DFT results

O_i in the interfacial region of HfO2 on Ge(001), 0.5 Å into the Ge from interface 1, the upper (001) face of Ge against HfO2, bonded to 2 Ge at charge +2, bonded to 1 Ge + 1 Hf at charge -2 by DFT-r2SCAN (remark: one site in one model; one charge is only metastable; includes a wider rearrangement of the stack; the defect moves or rebonds away from this site; not converged with the cell's size; its depth differs with its charge; the same calculation in HSE06 missed its lab check) => Fermi energy relative to the Ge VBM at which charge states 0 and -1 are equally stable 1.34 eV, Fermi energy relative to the Ge VBM at which charge states 0 and -2 are equally stable 0.72 eV
O vacancy close to the Ge(001)/SiO2 interface, 0.4 Å into the Ge from interface 2, at a site bonded to 2 Ge by TASK (remark: one site in one model; one charge is only metastable; the same calculation in HSE06 missed its lab check) => Fermi energy relative to the Ge VBM at which charge states 0 and -1 are equally stable 1.74 eV, Fermi energy relative to the Ge VBM at which charge states 0 and -2 are equally stable 1.07 eV
a regular Ge-Ge bond with added 2 H near the interface of GeO2 on Ge(001) (model 2), 0.0 Å into the Ge from interface 1 by DFT-HSE06 (remark: one site in one model; a metastable level; the passivant doesn't stay bonded at the defect; the defect moves or rebonds away from this site; this method missed its lab check) => Fermi energy relative to the Ge VBM at which charge states +2 and +1 are equally stable 0.11 eV
Si vacancy near the interface of coherently strained Ge on Si(001), 2.1 Å into the Si from interface 1, at a site bonded to 4 Si by DFT-r2SCAN (remark: one site in one model; one charge is only metastable; the defect moves or rebonds away from this site; a nearby site is lower; a lower state of another sort isn't counted; the same calculation in HSE06 missed its lab check) => Fermi energy relative to the Ge VBM at which charge states 0 and -1 are equally stable -0.92 eV